HSE06@PBE predicts that zinc-blende SnC in F-43m has a calculated smallest direct gap of 1.567 eV.